According to PBEsol+DMFT, Mo4CoGaSe5S3 (Cm) has a max. long-lived d moment (PM state) of 1.562 Bohr magnetons and a largest instantaneous d-shell moment m_inst of 1.831 Bohr magnetons. At the PBEsol+DMFT level, the (010) monoclinic FeCo₃Pt surface (P2₁/m) (thickness t = 5.4 Å) shows a max. long-lived d moment (PM state) of 2.812 Bohr magnetons and a largest instantaneous d-shell moment m_inst of 2.954 Bohr magnetons. At the PBEsol+DMFT level, the (100) tetragonal LaTiGe surface (P4/nmm) (thickness t = 8.2 Å) shows a max. long-lived d moment (PM state) of 0.410 Bohr magnetons, a largest instantaneous d-shell moment m_inst of 1.684 Bohr magnetons and a quasiparticle mass enhancement of 1.240. At the PBEsol+DMFT level, rhombohedral Ir₃NiB₃ (R3̄) shows a max. long-lived d moment (PM state) of 0.062 Bohr magnetons and a largest instantaneous d-shell moment m_inst of 1.047 Bohr magnetons. According to PBEsol+DMFT, a neutral Ni monovacancy in tetragonal Pd₂Ni (I4/mmm) (27 atoms per supercell) has a max. long-lived d moment (PM state) of 0.756 Bohr magnetons and a largest instantaneous d-shell moment m_inst of 1.064 Bohr magnetons. At the PBEsol+DMFT level, Ni6InGa (P4/mmm) shows a max. long-lived d moment (PM state) of 0.217 Bohr magnetons and a largest instantaneous d-shell moment m_inst of 1.024 Bohr magnetons. At the PBEsol+DMFT level, monoclinic Fe₂Co₂Al₇ (C2/m) shows a max. long-lived d moment (PM state) of 0.560 Bohr magnetons, a largest instantaneous d-shell moment m_inst of 1.740 Bohr magnetons and a quasiparticle mass enhancement of 1.626. According to PBEsol+DMFT, orthorhombic VAlFe₂ (F222) has a max. long-lived d moment (PM state) of 1.118 Bohr magnetons, a largest instantaneous d-shell moment m_inst of 2.007 Bohr magnetons and a quasiparticle mass enhancement of 2.317.